Simulation summary

We ran LDA on cassiterite (stannic oxide) and found that its directionally averaged hole effective mass (harmonic mean) is 1.373 m₀.

We ran GGA-PBEsol on triclinic Ge3 Se12 Sn2 Ti1 (P1) and found that its directionally averaged hole effective mass (harmonic mean) is 0.822 m₀.

We ran r²SCAN on RbGaP (C2/m) and found that its directionally averaged hole effective mass (harmonic mean) is 0.428 m₀, its Voigt–Reuss–Hill shear modulus is 20.80 GPa, its aggregate Young's modulus Y (VRH) is 50.84 GPa, its ν (Hill average) is 0.222 and its polycrystalline longitudinal sound velocity is 3.800 km/s.

When LaInCaTe3 (Cmcm) is calculated with r²SCAN, the directionally averaged hole effective mass (harmonic mean) is 0.621 m₀.

We ran SCAN on rhombohedral As1 B2 K1 O6 (R3̄) (remark: doubtful) and found that its directionally averaged hole effective mass (harmonic mean) is 3.102 m₀.

When tetragonal Al1 Ba1 F1 O4 Sr2 (I4/mcm) (-2.4% (110) biaxial strain, out-of-plane dimension fixed) is calculated with r²SCAN+D3(BJ)-ATM, the directionally averaged hole effective mass (harmonic mean) is 1.787 m₀, the E_strain is 14.36 meV atom⁻¹ and the ⟨σ∥⟩ (tension positive) is -6.911 GPa.

We ran HSE on tetragonal CaTiO3 (I4/mcm) (+1.5% uniaxial strain along [110]) (remark: doubtful) and found that its directionally averaged hole effective mass (harmonic mean) is 1.763 m₀.

When tetragonal Ge1 Hf2 O8 Sn1 (I4̄m2) (+2.25% [110]/[001] shear strain) is calculated with vdW-DF2 (remark: doubtful), the directionally averaged hole effective mass (harmonic mean) is 1.633 m₀.

We ran rev-vdW-DF2 on CdB2O4 (I4/m) (-1.2% uniaxial strain along [001]) and found that its directionally averaged hole effective mass (harmonic mean) is 1.618 m₀.

When Ag4CuCl5 (R3m) (+0.8% biaxial strain in the (0001) plane) is calculated with GGA-PBEsol (remark: doubtful: the gap is so narrow that the bands may be inverted), the directionally averaged hole effective mass (harmonic mean) is 1.054 m₀.

We ran r²SCAN+D3(BJ) on trigonal Br6 Ca6 O2 S1 (P3̄1m) (at the lattice parameters of Ca₆SO₂Cl₆) and found that its directionally averaged hole effective mass (harmonic mean) is 0.692 m₀, its Voigt–Reuss–Hill shear modulus is 25.84 GPa, its aggregate Young's modulus Y (VRH) is 67.19 GPa, its second-order elastic constant C11 is 94.40 GPa and its second-order elastic constant C12 is 39.68 GPa.

When orthorhombic Ca1 Pb2 Te3 (Immm) (at the lattice parameters of CaSn₂Te₃) is calculated with r²SCAN, the directionally averaged hole effective mass (harmonic mean) is 0.163 m₀, the Voigt–Reuss–Hill shear modulus is 27.12 GPa, the aggregate Young's modulus Y (VRH) is 69.07 GPa, the ν (Hill average) is 0.274 and the polycrystalline longitudinal sound velocity is 3.504 km/s.

When wurtzstannite CZGS is calculated with GGA-PBEsol, the directionally averaged hole effective mass (harmonic mean) is 0.342 m₀.

When triclinic C2 Cl16 Si6 (P1̄) (at a pressure of 3 GPa) is calculated with r²SCAN+D3(BJ)-ATM (remark: doubtful), the directionally averaged hole effective mass (harmonic mean) is 2.637 m₀.

When rhombohedral B4 C1 Cl6 O1 (R3m) is calculated with MS1, the directionally averaged hole effective mass (harmonic mean) is 4.977 m₀.

We ran r²SCAN on orthorhombic Al1 In5 P5 Sb1 (Pmm2) (+2% [100] uniaxial strain) (remark: doubtful) and found that its directionally averaged hole effective mass (harmonic mean) is 0.189 m₀.

When rhombohedral Ga1 In1 Mg1 O4 (R3m) is calculated with LDA (remark: doubtful), the directionally averaged hole effective mass (harmonic mean) is 2.822 m₀.

We ran GGA-PBEsol on SrTaNO2 (Pmc21) (remark: doubtful) and found that its directionally averaged hole effective mass (harmonic mean) is 0.701 m₀.

When ZrS2O8 (C2/m) is calculated with r²SCAN, the directionally averaged hole effective mass (harmonic mean) is 4.548 m₀.

We ran rVV10 on monoclinic As1 F1 O1 (Cc) and found that its directionally averaged hole effective mass (harmonic mean) is 1.509 m₀.

When monoclinic Cd1 Cl2 O2 Sn2 (C2/m) is calculated with LDA, the directionally averaged hole effective mass (harmonic mean) is 1.107 m₀.

We ran GGA-PBEsol on tetragonal In2 O6 Sr3 (I4/mmm) (+1.5% isotropic strain within the (001) plane) and found that its directionally averaged hole effective mass (harmonic mean) is 0.889 m₀, its E_strain is 4.688 meV atom⁻¹ and its ⟨σ∥⟩ (tension positive) is 3.330 GPa.

When trigonal Al1 In2 N3 (P3m1) (+0.5% [0001] uniaxial strain) is calculated with LAK, the directionally averaged hole effective mass (harmonic mean) is 0.420 m₀.

We ran vdW-DF3-opt1 on R-niobium(V) oxide (-1.2% [001] uniaxial strain) and found that its directionally averaged hole effective mass (harmonic mean) is 1.916 m₀, its E_strain is 1.640 meV atom⁻¹ and its uniaxial tensile stress (negative in compression) is -3.042 GPa.